Simulation summary

formula & space group & system & theory & theoretical maximum gap around the Fermi energy [eV] & theoretical energy of the lowest unoccupied state relative to the highest occupied state [eV] \\
\hline
triclinic Ge1 N4 O2 Si2 Ti1 & P1 & Cl on the O site (next to 2 Si), with 16.7% chlorine & DFT (PBE) & 2.913 & 0.000 \\